| Compound | Space group | System | Theory | Remark | Result |
|---|---|---|---|---|---|
| hydroxylated monoclinic HfO2(001), with 7.6 bridging OH per nm² | - | reaction O-H* + AlMe3 → O-AlMe2* + CH4 (first ligand exchange), 1.06 nm² cell | transition-state theory on HSE06-D3(BJ)//r2SCAN+rVV10 | r2SCAN+rVV10 missed its lab check on barriers | log10 of the rate constant of crossing the barrier in s⁻¹ (from the adsorbed state, 100 °C) 7.6; log10 of the rate constant of crossing the barrier in s⁻¹ (from the adsorbed state, 200 °C) 8.9; log10 of the rate constant of crossing the barrier in s⁻¹ (from the adsorbed state, 300 °C) 9.7; log10 of the rate constant of crossing the barrier in s⁻¹ (from the adsorbed state, 400 °C) 10.3 |
| Al2Y | Fd-3m | Y on Al's site paired with interstitial Al, lowest such form found | r²SCAN | - | relaxation volume (96-site supercell) 44.3 Å³ |
| β-gallium oxide | C2/m, no. 12 | nitrogen substituting for oxygen, on the O site with 3 Ga neighbours at a mean 1.87 Å, net spin 1 μB at charge +2 and 0 μB at charge +1, in a metastable form at charge +2 | DD-r2SCAN | such values missed their lab check | vertical emission energy if radiative (electron capture at charge +2) 3.30 eV |
| oxygen vacancy in amorphous In–Ga–Zn–O (In:Ga:Zn = 3:1:1) | - | mean over sites | DD-PBE0 | a learned potential made the glass; not checked against measurements | lowest single-hop barrier (charge +2, the vacancy moves) 0.57 eV |
| wurtzite-structure Al0.75Sc0.25N with 16.7% of its cation sites occupied by La | - | (0001) film at +2% biaxial strain, one quasi-random Al28Sc12La8N48 cell, single domain | GGA-PBEsol | not checked against measurements | piezoelectric constant e33 2.79 C/m²; piezoelectric constant e31 -0.63 C/m²; piezoelectric constant e15 -0.42 C/m²; piezoelectric constant e31,f of a clamped film -2.54 C/m² |
| He–Cd pair (neutral atoms, isolated) | - | lowest electronic state found, head-on collision, by centre-of-mass energy | scalar-relativistic LDA | not checked against measurements | distance of closest approach (at 1 eV) 1.857 Å; distance of closest approach (at 3 eV) 1.511 Å; distance of closest approach (at 10 eV) 1.181 Å; distance of closest approach (at 30 eV) 0.915 Å; distance of closest approach (at 100 eV) 0.646 Å; distance of closest approach (at 300 eV) 0.448 Å |
| La,H-codoped polar orthorhombic ZrO2 (Pca2₁) with La on 6.25% of cation sites and H on 3.12% of anion sites | - | stress-free, one quasi-random Zr30La2O62H2 cell, single domain, axis 1 the long one and 3 along the polarization as counted from fluorite | GGA-PBEsol | not checked against measurements | piezoelectric constant e33 -1.56 C/m²; piezoelectric constant e31 -1.55 C/m²; piezoelectric constant e32 -1.68 C/m²; piezoelectric constant e15 -0.26 C/m²; piezoelectric constant e24 0.68 C/m² |
| gaseous GeH(GeH3) | - | name: (germyl)hydridogermanium | B2GP-PLYP-D3(BJ)//ωB97X-D3(BJ) | - | vertical ionization energy 8.69 eV |
| hydrolysis of the Si–O bond in the SiO2 cluster model Si(OH)3-OSi(OH)F2 by H2O in aqueous solution | - | 3 further explicit waters, in pure water, associative path | ωB97M-V/SMD//B3LYP-D4 | this method missed its lab check; in ωB97M-V/SMD it lies below a neighboring minimum, so is no barrier from that side | Gibbs energy of the first transition state relative to the separated reactants (Si-O forms and 2 H transfers, 25 °C) 64.2 kJ/mol; Gibbs energy of the second transition state relative to the separated reactants (Si-O breaks and H transfer, 25 °C) 67.4 kJ/mol |
| Hf0.5Zr0.5O2:Si (Pca2₁, Si on 6.25% of cation sites) | - | (001) film at -2% biaxial strain, one quasi-random Hf15Zr15Si2O64 cell, single domain, axis 1 the long one and 3 along the polarization as counted from fluorite | r2SCAN+rVV10 | not checked against measurements | piezoelectric constant d33,f of a clamped film (along its normal) -3.37 pm/V |
| Cu2O(100) with 5.6 bridging OH per nm² (a model of copper's native oxide), carrying the product of O-H* + RuO4 → O-RuO3(OH)* | - | reaction RuO3(OH)* + H2 → RuHO3* + H2O, 1.43 nm² cell | optB88-vdW//r2SCAN+rVV10 | not checked against measurements; the precursor's own reaction is doubtful | reaction energy (from the separated reactants to the separated products) 0.09 eV |
| gaseous bis(pentamethylcyclopentadienyl)strontium (Sr(C5Me5)2) | - | Sr atom (bonded to 10 C), isolated molecule | PBEsol ΔSCF on r2SCAN+rVV10 geometries | its lab check passed, but lacked some of these elements; its calibration, in a metal, may not carry over | core-level Sr 3d5/2 binding energy (from the vacuum level, calibrated to one measured line) 138.75 eV |
| a-In–Ga–Zn–O with cation ratio In:Ga:Zn = 3:2:1 | - | O vacancy (charge +1; the missing O was bonded to 3 In and 1 Ga; nearest metals In at 1.9 Å, In at 2.3 Å, In at 2.5 Å, Ga at 2.8 Å and In at 3.8 Å) | HSE06 on r2SCAN geometries | not checked against measurements; a learned potential made the glass; it may ionize in a larger cell; this form is never the stable one in HSE06 | standard deviation of the whole ESR pattern from In, Ga and H hyperfine splittings 263.4 mT; standard deviation of the whole ESR pattern from In, Ga and H hyperfine splittings (without the nucleus that adds most) 76.0 mT; participation ratio of the spin (as a share of a cell of about 170 atoms) 0.054 |
| α-cristobalite SiO2(101) with 4.9 single silanols per nm² | - | surface O atom (bonded to Si, and to Al of the adsorbate; 0.3 Å below the adsorbate-free surface's top heavy atom) beside the adsorbed product of the step O-H* + AlMe2(OiPr) → O-AlMe(OiPr)* + CH4, coverage 0.61 per nm² | PBEsol ΔSCF on r2SCAN+rVV10 geometries | its lab check passed, but had no case like this; the product may have lower forms | core-level O 1s binding energy (from the vacuum level of the adsorbate-free surface, calibrated to one measured line) 536.76 eV; core-level O 1s binding-energy shift (relative to the substrate's own line) -1.18 eV |
| a-In–Ga–Zn–O with cation ratio In:Ga:Zn = 3:1:2 | - | In atom (with a share of the trapped electrons; neighbours O at 2.10, 2.12, 2.29 and 2.55 Å; nearest metal In at 2.84 Å; 2.72 Å from the defect) at interstitial H (charge -1; as a hydroxyl; nearest metals Ga at 2.4 Å, In at 2.6 Å, Zn at 2.7 Å, In at 2.7 Å and In at 2.9 Å) | LAK ΔSCF on r2SCAN geometries | not checked against measurements; a learned potential made the glass; metals trap two of the electrons, and in HSE06 such forms are almost never as stable as charge +1; includes a lasting rearrangement of the glass; without the cell's charged background, about 0.2 eV higher per unit of positive charge | core-level In 3d binding-energy shift (relative to its element's mean in the defect-free film) -0.10 eV |
| gaseous CMe2 | - | name: dimethylcarbon | ωB97M-V//ωB97X-D3(BJ) | a ground state's spin is unsure | adiabatic electron affinity 0.19 eV |
| lone rhodium adatom at a B step on Rh(111) whose edge has silver in every second site | - | - | transition-state theory on r2SCAN+rVV10 with PBEsol's prefactor | this method missed its lab check on barriers; the adatom is metastable, as it's lower once it enters or rearranges the surface; the slab's magnetism may be an artefact; the added element's arrangement is assumed | rate per path of hopping on the terrace (25 °C) 1.2e+08 s⁻¹; rate per path of hopping on the terrace (100 °C) 8.8e+08 s⁻¹; rate per path of hopping on the terrace (250 °C) 8.2e+09 s⁻¹; rate per path of hopping on the terrace (400 °C) 2.8e+10 s⁻¹ |
| W-doped SnO2 (P42/mnm, 6.25% of Sn sites substituted, 1.7×10²¹ cm⁻³) | - | periodic array of neutral dopants, at the undoped r2SCAN lattice, no spin-orbit coupling | HSE06 on r2SCAN geometries | not checked against measurements; dopant states pin the Fermi level, so the carrier count is an estimate | mean energy of the second-lowest majority-spin W d level in the conduction band (above the valence band edge) 5.52 eV; bottom of the second-lowest majority-spin W d level in the conduction band (above the valence band edge) 5.48 eV; top of the second-lowest majority-spin W d level in the conduction band (above the valence band edge) 5.56 eV; filling of the second-lowest majority-spin W d level in the conduction band 0.0 %; share on W of the second-lowest majority-spin W d level in the conduction band 77 % |
| TaI4 adsorbate on Al3Ta(110), Al-terminated | - | - | detailed balance with unit sticking on r2SCAN+rVV10//rev-vdW-DF2 | the same calculation in rev-vdW-DF2 missed its lab check on binding energies | log10 of the desorption rate constant in s⁻¹ (200 °C) -18.3; log10 of the desorption rate constant in s⁻¹ (300 °C) -12.0; log10 of the desorption rate constant in s⁻¹ (400 °C) -7.6 |
| reaction Ta(N(CH3)2)4(NH)* → Ta(N(CH3)2)4* + NH* on N-terminated ε-TaN(10-11) | - | - | harmonic transition-state theory on r2SCAN+rVV10//rev-vdW-DF2 | the same calculation in rev-vdW-DF2 missed its lab check on barriers; no saddle was found on the path | log10 of the forward rate constant in s⁻¹ (200 °C) 7.2; log10 of the forward rate constant in s⁻¹ (300 °C) 8.2; log10 of the forward rate constant in s⁻¹ (400 °C) 9.0; log10 of the backward rate constant in s⁻¹ (300 °C, per site at unit coverages) 6.2 |
| a-In–Ga–Zn–O with cation ratio In:Ga:Zn = 1:2:1 | - | O atom (bonded to 1 In, 1 Ga and 1 Zn; 2.89 Å from the defect) at an O vacancy holding one H (charge -1; as H on metal; the missing O was bonded to 1 In, 2 Ga and 1 Zn; nearest metals Ga at 1.6 Å, In at 1.8 Å, Ga at 2.1 Å, Zn at 2.6 Å and Zn at 3.6 Å) | r²SCAN | such values missed their lab check; a learned potential made the glass; metals trap two of the electrons, and in HSE06 such forms are almost never as stable as charge +1 | quadrupole coupling C_Q of ¹⁷O 4.82 MHz; field-gradient asymmetry η 0.25 |
| an isolated pair of neutral Sr and Zr atoms | - | lowest electronic state found, head-on collision, by centre-of-mass energy | scalar-relativistic LDA | not checked against measurements | distance of closest approach (at 1 eV) 2.090 Å; distance of closest approach (at 3 eV) 1.938 Å; distance of closest approach (at 10 eV) 1.711 Å; distance of closest approach (at 30 eV) 1.460 Å; distance of closest approach (at 100 eV) 1.169 Å; distance of closest approach (at 300 eV) 0.905 Å |
| [Ge(HO2)(OH)3(H2O)](aq) | - | trigonal bipyramidal, singlet, ligand bound by 1 O, protonated at O; ligand, in any protonation state: peroxide | B3LYP-D4/C-PCM with no outer waters | - | highest harmonic wavenumber 3813 cm-1 |
| InGaZnO4 | P2/m | Hf on In's site next to a vacancy of O, with its cations ordered, on the In site with 6 O neighbours at a mean 2.19 Å and the O site with 1 Ga + 3 In neighbours at a mean 2.15 Å, net spin 0 μB at charge +3 and 1 μB at charge +2 | DD-r2SCAN | one charge is never the lowest (negative U); the pair isn't bound at some charges | mass-weighted displacement ΔQ between the charge states (+3/+2) 4.20 amu^½ Å; largest displacement of an atom between the charge states (+3/+2) 0.21 Å |